Calculated properties

PET-OMat-S+D3(BJ) (machine-learned potential) predicts that monoclinic HfGeSi$_{4}$N$_{8}$ (Pm) has an energy of formation of -1.04 eV/atom.

PET-OMat-S (machine-learned potential) predicts that neutral Ti on the Zr site ($\mathrm{Ti_{Zr}}$) in trigonal HfZrTiN$_{3}$ (P3m1) (24-atom cell, chemical potentials of the pure elements) has a defect formation energy of 0.24 eV.